Simulation summary

According to r2SCAN+U, K2Co3V2O8(OH)2 [C2/m] has a computed band gap of 3.0 eV.